1. Li2SrNb2O7 in Cmcm: HSE06 electronic permittivity 4.33, lowest optical vibration at Γ -92 cm⁻¹, highest vibration at Γ, with the longitudinal shift 906 cm⁻¹
2. SrCuSi in P6_3/mmc: PBEsol resistivity at 300 K 23.5 μΩ cm